Computed values

compound; symmetry; case; theory; result
TbCo4B; No. 191; (10-10) facet, top layer CoB, then 4 Co and, on the other side, top layer Tb2Co2, then CoB; r²SCAN; "mean surface excess energy per unit area 2.14 J m-2; mean direction-averaged surface stress (tensile positive) 1.8 N/m"
ScNbIr2Sb2; No. 31; (001) facet, top layer a half layer of Ir, then Ir and NbSb and, on the other side, top layer a half layer of Ir, then ScSb; r²SCAN; "mean surface excess energy per unit area 1.94 J m-2; mean direction-averaged surface stress (tensile positive) 1.1 N/m"
Sc2CuAl; No. 123; (001) facet, top layer Cu, then Sc and, on the other side, top layer Sc, then Al; r²SCAN; "mean surface excess energy per unit area 1.81 J m-2; mean direction-averaged surface stress (tensile positive) 1.9 N/m"
Sr6Rh5O15; R32; (21-31) surface, ending in O (out of RhO2) over Sr (out of SrO), half a plane of O, Rh, SrO, RhO, 2 O and RhO2 and, on the other side, ending in Sr over SrO, half a plane of O, O, Rh, O (out of SrO), O, RhO (out of RhO2) and SrO; r²SCAN; "mean surface excess energy per unit area 1.12 J m-2; mean direction-averaged surface stress (tensile positive) 1.1 N/m"
HfNbGaC; No. 164; (10-11) facet, top layer Hf, then C and, on the other side, top layer Ga, then Nb and C; r²SCAN; "mean surface excess energy per unit area 2.23 J m-2; mean direction-averaged surface stress (tensile positive) 1.7 N/m"
Nb4CuSi; No. 124; (001) facet, top layer Cu (out of CuSi), then 4 Nb and, on the other side, top layer Si (out of CuSi), then 4 Nb; r²SCAN; "mean surface excess energy per unit area 2.55 J m-2; mean direction-averaged surface stress (tensile positive) 2.6 N/m"
B2 MgAu; -; (100) facet, top layer Mg, then Au and, on the other side, top layer Au, then Mg; r²SCAN; "mean surface excess energy per unit area 1.24 J m-2; mean direction-averaged surface stress (tensile positive) 0.7 N/m"
ZrCo3B2; No. 166; (01-12) facet, top layer a half layer of Co, then ZrCoB2 and, on the other side, top layer a half layer of Co, then Zr; r²SCAN; "mean surface excess energy per unit area 3.14 J m-2; mean direction-averaged surface stress (tensile positive) 3.1 N/m"
SrCoGa4; No. 51; (100) facet, top layer Ga, then Ga and SrCoGa and, on the other side, top layer Ga, then SrCoGa; r²SCAN; "mean surface excess energy per unit area 1.20 J m-2; mean direction-averaged surface stress (tensile positive) -0.5 N/m"
A15 Mo3Pt; No. 223; (110) facet, top layer Pt, then Mo and, on the other side, top layer Mo, then Mo and Mo; r²SCAN; "mean surface excess energy per unit area 3.17 J m-2; mean direction-averaged surface stress (tensile positive) 2.8 N/m"
TaNb3Ru4; No. 123; (001) facet, top layer Ru, then Nb and, on the other side, top layer Nb, then Ru and Ta; r²SCAN; "mean surface excess energy per unit area 2.78 J m-2; mean direction-averaged surface stress (tensile positive) 1.6 N/m"
Gd2O3; No. 206; (110) facet, top layer Gd4O6, then GdO2 and, on the other side, top layer GdO2, then O; r²SCAN; "mean surface excess energy per unit area 1.22 J m-2; energy of occupied surface states above the valence band maximum 0.24 eV; unoccupied surface-state depth (Ec − Ess) 0.44 eV; mean direction-averaged surface stress (tensile positive) 0.2 N/m"
ScTiN2; No. 123; (001) facet, top layer ScN, then TiN and, on the other side, top layer TiN, then ScN; r²SCAN; "mean surface excess energy per unit area 1.47 J m-2; mean direction-averaged surface stress (tensile positive) 3.1 N/m"
stannite Cu2ZnSiTe4; No. 121; (110) facet, top layer Cu2Te2, then ZnSiTe2 and, on the other side, top layer ZnSiTe2, then Cu2Te2; r2SCAN+rVV10; "mean surface excess energy per unit area 0.61 J m-2; mean direction-averaged surface stress (tensile positive) 0.7 N/m"
YRu2Zn20; No. 227; (110) facet, top layer 4.5 Zn (out of 5 Zn), then 2 Zn and, on the other side, top layer 0.5 Zn (out of 5 Zn), then YRuZn5, 5 Zn and 2 Zn; r²SCAN; "mean surface excess energy per unit area 1.40 J m-2; mean direction-averaged surface stress (tensile positive) 1.0 N/m"
α-IrSn4; -; (10-11) facet, top layer Sn (out of 4 Sn), then Sn and, on the other side, top layer 3 Sn (out of 4 Sn), then Sn; r²SCAN; "mean surface excess energy per unit area 0.71 J m-2; mean direction-averaged surface stress (tensile positive) 1.5 N/m"
Zn2MoO4(SeO3); P21; (001) surface, ending in ZnO over O and, on the other side, ending in OSe over 2 O; r²SCAN; "mean surface excess energy per unit area 0.50 J m-2; energy of occupied surface states above the valence band maximum 0.30 eV; unoccupied surface-state depth (Ec − Ess) 0.28 eV; mean direction-averaged surface stress (tensile positive) -0.4 N/m"
HfRh4Al3; No. 166; (10-11) facet, top layer Al, then Rh and Al and, on the other side, top layer Rh, then Al; r²SCAN; "mean surface excess energy per unit area 2.16 J m-2; mean direction-averaged surface stress (tensile positive) 2.0 N/m"
CaCu5Al7; No. 44; (110) facet, top layer CaCu2Al2, then Al and, on the other side, top layer Al, then Al and Cu3Al; r²SCAN; "mean surface excess energy per unit area 1.38 J m-2; mean direction-averaged surface stress (tensile positive) 0.9 N/m"
LaNiSb2; No. 129; (001) facet, top layer La, then Sb and, on the other side, top layer 2 Sb, then La; r²SCAN; "mean surface excess energy per unit area 0.94 J m-2; mean direction-averaged surface stress (tensile positive) 0.5 N/m"
Cu2Al2Te3Se; No. 5; (110) facet, top layer Cu, then Te and, on the other side, top layer Te, then Al; r2SCAN+rVV10; "mean surface excess energy per unit area 0.55 J m-2; mean direction-averaged surface stress (tensile positive) 0.4 N/m"
Nb5Ga; No. 65; (010) facet, top layer NbGa, then Nb and, on the other side, top layer Nb, then Nb and Nb; r²SCAN; "mean surface excess energy per unit area 1.96 J m-2; mean direction-averaged surface stress (tensile positive) 2.8 N/m"
cubic perovskite CsEuCl3; -; (100) facet, top layer CsCl, then EuCl2 and, on the other side, top layer EuCl2, then CsCl; r2SCAN+rVV10; "mean surface excess energy per unit area 0.28 J m-2; mean direction-averaged surface stress (tensile positive) 0.1 N/m"
HoPdIn; P-62m; (10-10) surface, ending in HoPdIn over In and, on the other side, ending in In over Pd; r²SCAN; "mean surface excess energy per unit area 1.34 J m-2; mean direction-averaged surface stress (tensile positive) 1.1 N/m"